Within r2SCAN on HSE06 geometries, zirconium-site technetium in monoclinic zirconia (P21/c) (charge 0, spin 3/2, about C1 symmetry, nucleus: Zr with 7 O at 2.05 to 2.26 Å, 3.19 Å from the atom with the most spin) (remark: hardly checked against measurements for such a metal; the isotropic part lacks core polarization; in a test radical the isotropic part was over 25% off the all-electron value) is found to have a ⁹¹Zr anisotropic hyperfine coupling constant b (A∥ = a + 2b) of -0.58 MHz.

Within PBEsol on HSE06 geometries, hafnium-site scandium adjacent to hafnium-site strontium in ordered Hf0.5Zr0.5O2 (Pc) (polar orthorhombic phase, Hf and Zr in alternate (001) planes, charge 0, spin 1/2, about C1 symmetry, nucleus: Zr with 7 O at 2.02 to 2.32 Å, 2.12 Å from the atom with the most spin) (remark: a lower, rearranged state exists; the isotropic part lacks core polarization) is found to have a ⁹¹Zr anisotropic hyperfine coupling constant b (A∥ = a + 2b) of 0.76 MHz.